First-principles data

With transition-state theory on rev-vdW-DF2//r²SCAN+rVV10 (no better than guessing on published processes), we obtain for the initial uptake of tricarbonyl(trimethylenemethane)ruthenium after the inhibitor (dimethylamino)trimethylsilane (100 Pa; a layer with a one-molecule gap in each cell wherever it stays) on bare Pt(111) versus amorphous SiO2 with 4.1 OH per nm² (precursor at 10 Pa) (remark: this method missed its lab check on sticking probabilities; first steps on ideal surfaces, not a film's selectivity; one patch of a glass that a learned potential made; the limits are for a further step that takes 1 s or no time; the reference surface relaxed to a lower form; the slab has a lower form; this approach missed its lab check on selectivity; uptake on Pt(111) may be too high; uptake on SiO2 is rough) a lower bound on log10 of the ratio of uptake rates, Pt(111) to SiO$_{2}$, at 250 °C of 16.8 and an upper limit of log10(R_Pt(111)/R_SiO$_{2}$) for uptake at 250 °C of 19.3.